Q: What does PBEsol on r2SCAN geometries give for V dissolved in TiSi$_2$ (titanium disilicide) in Cmcm, no. 63 (chemical-potential range limited by precipitation of the pure elements or by vacancies forming spontaneously, without other compounds as competing phases) (remark: the same calculation in r2SCAN missed its lab check; this route is in doubt)?
A: The activation energy for Ti-vacancy-mediated diffusion at equilibrium under Ti-rich conditions, referenced to the most stable site is 8.68 eV and the activation energy for Ti-vacancy-mediated diffusion at equilibrium under Si-rich conditions, referenced to the most stable site is 5.59 eV.

Task: estimate the r2SCAN on HSE06 geometries result for an Au dopant on a Ga site (Au$_\text{Ga}$) in β-gallium(III) oxide (charge +1, spin 1/2, on the Ga site with 6 O at a mean 2.00 Å, about C1 symmetry, nucleus: O with 2 Ga at 1.87 to 2.00 Å and 1 Au at 2.00 Å, 2.0 Å from the atom with the most spin) (remark: the sign means little, as η is near 1).
Answer: nuclear quadrupole coupling constant of ¹⁷O 8.18 MHz

Q: What does r2SCAN+rVV10//rev-vdW-DF2 give for the splitting of surface-bound SiHCl$_3$ into adsorbed SiCl$_3$ and one hydrogen adatom on the silicon-terminated (112) face of tetragonal MoSi$_2$ precovered with 8.1 chlorine atoms per square nanometer (1.24 nm² surface supercell) (remark: the same calculation in rev-vdW-DF2 missed its lab check on clean surfaces' barriers; the layer has a lower arrangement that the search missed; the surface itself rearranges; the layer rearranges into a higher form than its reference, and a lower one may exist; may include a further rebuilding of the surface; it binds differently on the clean surface)?
A: The transition-state energy relative to that on the clean surface, both referenced to the gas phase is 1.88 eV.

Task: estimate the HSE06 on r2SCAN geometries result for an O atom (bonded to 2 In and 2 Zn at 2.00 to 2.34 Å) in amorphous In-Ga-Zn oxide (In:Ga:Zn = 1:1:4) (defect-free, quenched sample 5) (remark: such values missed their lab check; a learned potential made the glass).
Answer: NQCC C_Q for ¹⁷O -1.07 MHz

Q: What does harmonic transition-state theory on r2SCAN+rVV10//rev-vdW-DF2 give for splitting of IrCl(CO)$_3$* into IrCl(CO)$_2$* and CO* on the (111) face of iridium with preadsorbed oxygen at 7.8 × 10¹⁴ cm⁻² (1.03 nm² surface supercell) (remark: the same calculation in rev-vdW-DF2 missed its lab check on clean surfaces' barriers; the layer rearranges into a higher form than its reference, and a lower one may exist; may be too fast, as any rise to the separated fragments isn't counted)?
A: The log10(k$_f$/s⁻¹) at 200 °C is 8.7, the log10(k$_f$/s⁻¹) at 300 °C is 9.4, the log10(k$_f$/s⁻¹) at 400 °C is 9.8 and the log10 γ (reaction probability per gas-phase collision with the surface, no blocking by the layer, 300 °C) is 0.0.

Q: What does PBEsol on HSE06 geometries give for a N–Sb defect pair (N$_\text{O}$–Sb$_\text{Sn}$) in rutile stannic oxide (charge +1, spin 1/2, about Cs symmetry, nucleus: Sn with 5 O at 2.02 to 2.07 Å and 1 N at 2.14 Å, 2.14 Å from the atom with the most spin) (remark: the isotropic part lacks core polarization)?
A: The ¹¹⁹Sn isotropic hyperfine parameter is 234 MHz and the anisotropic ¹¹⁹Sn hyperfine coupling constant b (A∥ = a + 2b) is 6.35 MHz.

Q: What does HSE06 give for a vacancy of N next to interstitial H in beta-Si3N4 in P63/m (on the N site with 3 Si neighbours at a mean 1.73 Å, net spin 1 μB at charge +1 and 0 μB at charge 0, in a metastable form at charge +1) (remark: one charge is never the lowest (negative U); such values missed their lab check)?
A: The accepting-mode phonon energy ħΩ for charge state +1, along the +1/0 configuration coordinate is 34 meV, the relaxation energy in charge state 0, from the equilibrium geometry of charge state +1 is 1.72 eV, the Huang–Rhys S of the final charge state 0 after a vertical transition at the geometry of charge state +1 is 34, the accepting-mode phonon energy ħΩ for charge state 0, along the +1/0 configuration coordinate is 47 meV and the emission FWHM at 0 K for electron capture in charge state +1 is 0.67 eV.

Task: estimate the DD-PBE0 on HSE06 geometries result for Y on La's site next to a vacancy of O in hexagonal La2O3 in P-3m1 (charge -1, spin 1/2, on the O site with 6 La at a mean 2.73 Å, about C1 symmetry, nucleus: La with 7 O at 2.37 to 2.91 Å, 3.73 Å from the atom with the most spin) (remark: this charge is never the stable one; the defect's images may have set the spin's place).
Answer: spin density integrated over the atom's Voronoi cell 0.078 electrons

Task: estimate the r2SCAN+rVV10 result for HfO$_2$:Y,Mo (6.25 and 3.12 cat%, respectively) in the monoclinic P21/c phase (zero external stress, random alloy modelled by one Hf$_{29}$Y$_2$MoO$_{64}$ SQS).
Answer: lattice angle β 99.2 degrees and V per cation 34.49 Å³

Task: estimate the PBEsol on HSE06 geometries result for a vacancy–H defect pair (V$_\text{Y}$–H$_\text{i}$) in bixbyite yttria (charge -1, spin 1/2, on the Y site with 6 O at a mean 2.28 Å, about C1 symmetry, nucleus: Y with 6 O at 2.12 to 2.39 Å, 2.39 Å from the atom with the most spin) (remark: this charge is never the stable one; the isotropic part lacks core polarization).
Answer: ⁸⁹Y isotropic hyperfine coupling constant 4.52 MHz and Y-89 axial HFCC b (A∥ = a$_{iso}$ + 2b) 0.15 MHz

Q: What does HSE06 give for an As vacancy near the interface of Al2O3 on As-terminated In0.5Ga0.5As(001) (6.8 Å into the In0.5Ga0.5As from interface 1, the upper As-terminated (001) face of In0.5Ga0.5As against Al2O3, at a site bonded to 2 Ga + 2 In) (remark: one site in one model)?
A: The net spin moment of the cell at charge 0 is 1 μ_B, the closest In–In distance across the vacancy at charge 0 is 3.01 angstrom and the highest Hirshfeld atomic spin density, on Ga, q = 0 is 0.35 μ_B.

Q: What does ωB97M-V//r2SCAN+rVV10 give for the reaction O-H* + Ti(OiPr)4 → O-Ti(OiPr)3* + iPrOH (first ligand exchange) on hydroxylated monoclinic ZrO2(-111), with 2.3 terminal OH, 2.3 bridging OH and 2.3 H2O per nm² (1.33 nm² cell) (remark: not checked against measurements)?
A: The adsorption energy before reaction (negative if bound) is -2.75 eV, the E$_{rxn}$ (separated products vs. separated reactants) is -1.03 eV, the reaction energy at the most stable site found, from separated reactants to separated products is -2.36 eV, the energy of reaction from isolated reactants to adsorbed products, before any product desorbs is -1.98 eV and the desorption energy of the volatile product is 0.95 eV.